DFT results

HSE06 predicts that a complex of Al substituting for Hf and Sn substituting for Hf (Al(Hf)–Sn(Hf)) in monoclinic HfO2 has a metastable transition level above valence band (-1/-2) of 4.69 eV, a metastable transition level below conduction band (-1/-2) of 1.00 eV, a metastable transition level above valence band (-2/-3) of 4.24 eV and a metastable transition level below conduction band (-2/-3) of 1.44 eV.
HSE06 gives a complex of N substituting for O and an O monovacancy (N(O)–V(O)) in periclase (MgO) (remark: N_O–v_O(+5) may not be converged) a metastable transition level above valence band (+5/+4) of 0.16 eV and a metastable transition level below conduction band (+5/+4) of 6.38 eV.
HSE06 predicts that Ta on Sn's site next to a vacancy of Sn in rutile SnO2 in P42/mnm (remark: Ta_Sn–v_Sn can rearrange into a lower defect) has a metastable transition level above valence band (-1/-2) of 1.68 eV and a metastable transition level below conduction band (-1/-2) of 1.16 eV.
r²SCAN predicts that a complex of C substituting for O and Hf substituting for Ga (C(O)–Hf(Ga)) in β-Ga2O3 (remark: C_O–Hf_Ga(+5) may not be converged; the host may rearrange around C_O–Hf_Ga(+5)) has a metastable transition level above valence band (+5/+4) of 0.92 eV.
r²SCAN predicts that a complex of Hf substituting for Si and P substituting for Si (Hf(Si)–P(Si)) in β-Si3N4 (remark: some electrons of Hf_Si–P_Si(-5) may be the host's own; Hf_Si–P_Si(-5) may not be converged) has a metastable transition level above valence band (-4/-5) of 4.63 eV.
r²SCAN predicts that a complex of C substituting for O and Y substituting for Zr (C(O)–Y(Zr)) in baddeleyite (ZrO2) (remark: C_O–Y_Zr(+5) may not be converged) has a metastable transition level above valence band (+5/+4) of 2.34 eV.
r²SCAN predicts that N on O's site next to Sn on In's site in InGaZnO4 in P2/m (an ordered alloy) (remark: N_O–Sn_In(+5) may not be converged) has a metastable transition level above valence band (+5/+4) of 0.24 eV.
HSE06 gives a complex of a substitutional Be dopant and a native C interstitial (Be(C)–C(i)) in cubic diamond (C) (remark: Be_C–C_i(+2) has rearranged away from the named sites) a metastable transition level above valence band (+2/+1) of 2.81 eV and a metastable transition level below conduction band (+2/+1) of 2.50 eV.
r²SCAN predicts that N on As's site next to a vacancy of As in zinc-blende GaAs in F-43m (remark: N_As–v_As can rearrange into a lower defect) has a metastable transition level above valence band (+3/+2) of 0.01 eV, a metastable transition level above valence band (+1/0) of 0.56 eV and a metastable transition level above valence band (0/-1) of 0.50 eV.
r²SCAN predicts that a complex of Hf substituting for Al and Si substituting for Al (Hf(Al)–Si(Al)) in θ-Al2O3 in C2/m has a metastable transition level above valence band (+2/+1) of 4.37 eV and a metastable transition level above valence band (+1/0) of 3.72 eV.
HSE06 predicts that a complex of C substituting for N and a Ga monovacancy (C(N)–V(Ga)) in wurtzite GaN (remark: C_N–v_Ga can rearrange into a lower defect) has a metastable transition level above valence band (-1/-2) of 2.12 eV, a metastable transition level below conduction band (-1/-2) of 1.07 eV, a metastable transition level above valence band (-2/-3) of 2.18 eV and a metastable transition level below conduction band (-2/-3) of 1.02 eV.
r²SCAN gives a complex of Si substituting for Sc and a H interstitial (Si(Sc)–H(i)) in bixbyite Sc2O3 a metastable transition level above valence band (+2/+1) of 4.04 eV, a metastable transition level above valence band (+1/0) of 1.83 eV, a metastable transition level above valence band (0/-1) of 4.69 eV and a metastable transition level above valence band (-1/-2) of 4.61 eV.